r²SCAN+rVV10//rev-vdW-DF2 gives the reaction H2O* + O* → 2 OH* on Si-terminated NbSi2(10-12) precovered with 13.7 O per nm² (lateral cell area: 1.53 nm²) (remark: not checked against measurements; the surface itself rearranges; the layer rearranges into a lower form than its reference; the layer rearranges into a higher form than its reference, and a lower one may exist; the layer has a lower arrangement that the search missed; may include a further rebuilding of the surface) a ΔrE for separately adsorbed species of -2.90 eV.
rev-vdW-DF2//r²SCAN+rVV10 predicts that the reaction O-H* + Sn(OMe)4 → O-Sn(OMe)3* + MeOH (first ligand exchange) on hydroxylated rutile-SnO2(110) carrying 4.7 terminal OH nm⁻² and 4.7 bridging OH nm⁻² (lateral cell area of 1.29 nm²) (remark: r2SCAN+rVV10 missed its lab check on barriers; a barrierless path may exist; a lower path may exist; other bonds change too; sensitive to the slab's thickness) has a surface reaction barrier from the adsorbed reactant, E_act of 0.42 eV, a relative energy of the transition state (zero = separated reactants) of -1.12 eV, an activation energy of the reverse reaction starting from the adsorbed products of 0.02 eV and an overall reaction barrier, maximum energy rise from any state to a subsequent state, including product desorption of 1.06 eV.
rev-vdW-DF2 gives atomic O on the Ni-terminated δ-Ni2Si(100) surface (a, b, c labelled so that b < a < c, 1.9 O atoms per square nanometre, lowest-energy site) a lowest of three vibrational eigenfrequencies with only the O atom free to move of 136 cm-1, an O vib. freq. (fixed host, 2nd highest of 3 modes) of 438 cm-1 and an O vib. freq. (fixed host, max. of 3 modes) of 683 cm-1.
HSE06 predicts that interstitial O near the Si(001)/HfSiO4 interface (0.8 Å into the Si from interface 2, the lower (001) face of Si against HfSiO4, bonded to 2 Si at charge 0, bonded to 1 Hf + 1 Si at charge -2) (remark: one site in one model; one charge is only metastable; includes a wider rearrangement of the stack; the defect moves or rebonds away from this site; its depth differs with its charge; this method missed its lab check; includes rebonding) has a mass-weighted displacement ΔQ between charge states 0 and -2 of 16.6 amu^½ Å.
HSE06 predicts that a nearest-neighbor Be(Ga)–Cd(Ga) pair in Ga1 N1 (charge-state-specific ground-state geometry) (remark: not checked against measurements) has a formation energy change ΔE_form at the VBM for defect charge -1 and a -1.5% hydrostatic change in cell volume of 25 meV, a formation energy change ΔE_form at the VBM for defect charge -1 and a +1.5% hydrostatic change in cell volume of -31 meV, a strain-induced shift in formation energy under -2% in-plane biaxial strain on (001), q = -1, EF = E_VBM of -84 meV, a strain-induced shift in formation energy under +2% in-plane biaxial strain on (001), q = -1, EF = E_VBM of -146 meV, a change in defect formation energy at -1% strain under uniaxial stress along [100] for charge state -1, most favorable orientation, Fermi level at the VBM of -61 meV and a change in defect formation energy at +1% strain under uniaxial stress along [100] for charge state -1, most favorable orientation, Fermi level at the VBM of -53 meV.
LAK on r²SCAN geometries predicts that a Zn atom (bonded to 4 O at 1.90 to 2.15 Å) in a-InZnO (In:Zn = 1:2) (defect-free, melt-quenched sample 4) (remark: such values missed their lab check; a learned potential made the glass) has a nuclear quadrupole coupling constant C_Q of ⁶⁷Zn of 27.6 MHz.
r2SCAN gives a nearest-neighbor S(C)–C(i) pair in cubic diamond (C) (charge +2, C1 symmetry, atom: the defect's C, with 3 C and 1 S as neighbours) a highest single-atom vibrational wavenumber with all other atoms frozen of 1454 cm-1, an Einstein-oscillator wavenumber ν̃_E for one atom vibrating along its second-stiffest axis in an otherwise rigid lattice of 1032 cm-1 and a single-atom vibrational frequency in the softest direction with all other atoms frozen of 839 cm-1.
RPBE//rev-vdW-DF2 predicts that W(s) formation from WF6(g) and 6 Zn(C2H5)2(g) with 6 Zn(C2H5)F(g), 6 C2H4(g) and 3 H2(g) as by-products (remark: this method missed its lab check, putting depositions too far uphill) has an electronic reaction energy ΔEr of 4.37 eV, a ΔG at 200 °C with each gas at 1 bar of -1.85 eV, a ΔG at 300 °C with each gas at 1 bar of -2.96 eV and a ΔG at 400 °C with each gas at 1 bar of -4.07 eV.
HSE06 on r²SCAN geometries predicts that a Zn atom (bonded to 4 O; 3.89 Å from the defect) at an O vacancy holding one H (charge +1; as H on metal; the missing O was bonded to 2 In and 1 Zn; nearest metals In at 2.1 Å, Zn at 2.5 Å, Zn at 2.6 Å, In at 2.7 Å and Zn at 3.2 Å) in amorphous In-Ga-Zn oxide (In:Ga:Zn = 2:1:2) (remark: such values missed their lab check; a learned potential made the glass) has a nuclear quadrupole coupling constant C_Q of ⁶⁷Zn of 28.8 MHz.
r²SCAN+rVV10 in VASP gives COS adsorbed on bare monoclinic ZrO2(-111) (coverage 0.75 per nm², intact) (remark: not checked against measurements) an E_ads (negative for stable adsorption) of -1.41 eV.
r2SCAN predicts that a Zn atom (bonded to 4 O; 3.91 Å from the defect) at interstitial H (charge -1; as a hydroxyl; nearest metals Zn at 2.4 Å, Zn at 2.5 Å, Zn at 2.6 Å, Zn at 2.6 Å and Ga at 3.2 Å) in a-GaZnO (Ga:Zn = 1:2) (remark: such values missed their lab check; a learned potential made the glass; metals trap two of the electrons, and in HSE06 such forms are almost never as stable as charge +1; includes a lasting rearrangement of the glass) has a nuclear quadrupole coupling constant C_Q of ⁶⁷Zn of 25.4 MHz and a η (EFG) of 0.32.
DLPNO-CCSD(T)/CBS//B3LYP-D4 plus ωB97M-V/SMD solvation gives CH3C(O)OOH + GeH(GeH3)(SiH3)2 → CH3COOH + Ge(OH)(GeH3)(SiH3)2 (in water) (1 M undissociated species in pure water, implicit solvent only) (remark: checked against only a few measurements) a ΔG_rxn at 25 °C of -353.4 kJ/mol.
PBE0-D3(BJ)/SMD//B3LYP-D4 with no outer waters gives the aqueous-phase association [Ge(OH)4] + C6H6O3 ⇌ [Ge(C6H5O3)(OH)3(H2O)] (ligand, in any protonation state: maltolate) (remark: not checked against measurements, and ωB97M-V/SMD's mean absolute error on binding constants is 9.3 log units) a logarithm of the equilibrium constant (log_10 K) at 25 °C of -2.4.
LAK on r²SCAN geometries predicts that a Ga atom (neighbours O at 1.81, 1.86, 1.87 and 1.88 Å; nearest metal Zn at 3.00 Å; 4.55 Å from the defect) at an O vacancy (charge +1; the missing O was bonded to 2 In and 1 Zn; nearest metals In at 2.1 Å, Zn at 2.4 Å, Zn at 2.8 Å, Zn at 3.7 Å and Ga at 4.0 Å) in reduced-density amorphous InGaZnO4 (ρ = 4.75 g cm⁻³) (remark: a learned potential made the glass; this form is never the stable one in HSE06) has a s-orbital spin population in the atom's PAW sphere of 0.004 electrons, a p-projected spin density integrated over the atomic PAW sphere of 0.006 electrons and a d-projected spin population within the atomic PAW sphere of 0.002 electrons.
r2SCAN gives the point defect C(As) in cubic BAs (charge -1, Td symmetry, local vibrational mode: the 3rd highest of 4, mostly of atoms other than the defect's C, degenerate, in a phonon gap) a kinetic energy fraction of the mode localised on the largest contributor of the 4 B neighbours at 1.73 Å from the defect C of 0.32, a fraction of the mode's kinetic energy on a B atom 1.73 Å from the defect's C atom (2nd largest fraction among 4 such atoms) of 0.27, a kinetic energy fraction of the mode localised on the 3rd largest contributor of the 4 B neighbours at 1.73 Å from the defect C of 0.25 and a mode KE fraction on one B at 1.73 Å from defect C (4th highest of 4 values) of 0.02.
ωB97M-V//ωB97X-D3(BJ) gives the gas-phase ion-pair formation e⁻ + Sb(NEtMe)2(OH) → Sb(NEtMe)2⁺ + OH⁻ + e⁻ (remark: not checked against measurements) an Eth (thermochemical, 0 K) of 7.91 eV.